First-principles data

* FeSi2 (space group No. 64), Ga-on-Si substitution, at (0.13, 0.23, 0.45), Wyckoff 16g, synthesis conditions most conducive to this defect: r2SCAN with HSE06 band edges E_form at the VBM (q = +1) 1.68 eV, E_form at the VBM (q = 0) 0.84 eV, E_form at the VBM (q = -1) 1.12 eV